Calculated properties

Within GW (G₀W₀@r2SCAN), orthorhombic Cu3TaSe2Te2 in Cmm2 is found to have a calculated Eg (direct) of 2.334 eV.